Formula  Symmetry  System  Method  Result
In6GaAs7  R3  -  HSE06 hybrid DFT  theoretical band gap 0.50 eV
IrCo2Pd2  P4/n  -  r2SCAN meta-GGA  density 12.98 g/cm³; mean distance to the nearest neighbour 2.570 Å; lattice constant a 5.994 Å; lattice constant c 7.447 Å; mean distance from the Pd site to its 12 nearest neighbours 2.717 Å
CoAg3Au3In5  P3m1  -  DFT (PBEsol)  net magnetic moment 0.13 μB per atom
H8As2ClF  F-43m  -  DSH  theoretical smallest direct gap 7.598 eV
GaAl2S3  C2/m  -  r2SCAN-L  mean electron effective mass 0.82 electron masses
In2O2Te  I4/mmm  -  HSE06 hybrid DFT  theoretical band gap 0.00 eV
IrAsF6  R-3  -  r2SCAN meta-GGA  elastic constant C13 37.53 GPa; elastic constant C33 76.93 GPa; elastic constant C44 43.33 GPa; Poisson's ratio (Hill average) 0.256; longitudinal speed of sound in a polycrystal 3.389 km/s; transverse speed of sound in a polycrystal 1.940 km/s
MgBe3Ge4P8  C2  -0.75% biaxial strain in the (001) plane  r2SCAN meta-GGA  hole mass (harmonic mean over directions) 0.319 m_e; energy relative to the unstrained cell 1.317 meV/atom; mean in-plane stress, positive in tension -1.444 GPa